Computed values

[PBE] Hf5CoBi3 [P63/mcm]: unit-cell edge length a = 8.824 angstrom, lattice constant c = 5.805 angstrom